Calculated properties

DFT-r2SCAN gives monoclinic calcium copper silicide (Ca₂Cu₃Si₂) (C2/m, No. 12) a reflectance (450 nm) of 43 %, a reflectance (550 nm) of 49 %, a reflectance (633 nm) of 53 % and a reflectance (650 nm) of 54 %.

DFT-r2SCAN predicts that TiAl3-type Pd₃In has a reflectance (450 nm) of 57 %, a reflectance (550 nm) of 62 %, a reflectance (633 nm) of 63 % and a reflectance (650 nm) of 63 %.

DFT-r2SCAN gives tetragonal Ni-Pt-Ga compound NiPtGa₄ (P4/mmm, No. 123) a reflectance (450 nm) of 45 %, a reflectance (550 nm) of 51 %, a reflectance (633 nm) of 71 % and a reflectance (650 nm) of 75 %.

DFT-r2SCAN predicts that monoclinic scandium nickel silicide (Sc₃Ni₂Si₄) (C2/m, No. 12) has a reflectance (450 nm) of 44 %, a reflectance (550 nm) of 48 %, a reflectance (633 nm) of 49 % and a reflectance (650 nm) of 50 %.

DFT-r2SCAN gives hexagonal Ca-Pd-Cu compound CaPdCu₄ (P-6m2, No. 187) a reflectance (450 nm) of 50 %, a reflectance (550 nm) of 56 %, a reflectance (633 nm) of 63 % and a reflectance (650 nm) of 65 %.

DFT-r2SCAN predicts that tetragonal Fe-Ni-Ir-Zn compound FeNiIrZn (I-4m2, No. 119) has a reflectance (450 nm) of 63 %, a reflectance (550 nm) of 60 %, a reflectance (633 nm) of 57 % and a reflectance (650 nm) of 56 %.

DFT-r2SCAN predicts that tetragonal Co-Pd compound Co₂Pd (I4/mmm, No. 139) has a reflectance (450 nm) of 57 %, a reflectance (550 nm) of 65 %, a reflectance (633 nm) of 68 % and a reflectance (650 nm) of 68 %.

DFT-r2SCAN gives orthorhombic La-Ni-Ga compound La₂Ni₅Ga₃ (Ibam, No. 72) a reflectance (450 nm) of 52 %, a reflectance (550 nm) of 58 %, a reflectance (633 nm) of 62 % and a reflectance (650 nm) of 63 %.

DFT-r2SCAN gives monoclinic Ru-Rh compound Ru₂Rh (Cm, No. 8) a reflectance (450 nm) of 73 %, a reflectance (550 nm) of 73 %, a reflectance (633 nm) of 71 % and a reflectance (650 nm) of 71 %.

DFT-r2SCAN predicts that Sc2ZrAgO (P4/mmm) has a reflectance (450 nm) of 56 %, a reflectance (550 nm) of 53 %, a reflectance (633 nm) of 51 % and a reflectance (650 nm) of 52 %.

DFT-r2SCAN predicts that orthorhombic Mg-Pt compound MgPt₃ (Cmmm, No. 65) has a reflectance (450 nm) of 59 %, a reflectance (550 nm) of 64 %, a reflectance (633 nm) of 68 % and a reflectance (650 nm) of 69 %.

DFT-r2SCAN predicts that cubic Y-Pd-Cu-Sn compound YPdCuSn (F-43m, No. 216) has a reflectance (450 nm) of 38 %, a reflectance (550 nm) of 62 %, a reflectance (633 nm) of 64 % and a reflectance (650 nm) of 63 %.

DFT-r2SCAN gives orthorhombic Mg-Ag-Al compound Mg₂AgAl (Cmcm, No. 63) a reflectance (450 nm) of 79 %, a reflectance (550 nm) of 78 %, a reflectance (633 nm) of 77 % and a reflectance (650 nm) of 76 %.

DFT-r2SCAN predicts that TiNb2Si6 (C222) has a reflectance (450 nm) of 50 %, a reflectance (550 nm) of 51 %, a reflectance (633 nm) of 47 % and a reflectance (650 nm) of 46 %.

DFT-r2SCAN predicts that Ti8C3N2 (C2/m) has a reflectance (450 nm) of 42 %, a reflectance (550 nm) of 51 %, a reflectance (633 nm) of 53 % and a reflectance (650 nm) of 53 %.

DFT-r2SCAN gives hexagonal Sc₄SnC₂S (P-6m2, No. 187) a reflectance (450 nm) of 38 %, a reflectance (550 nm) of 46 %, a reflectance (633 nm) of 47 % and a reflectance (650 nm) of 46 %.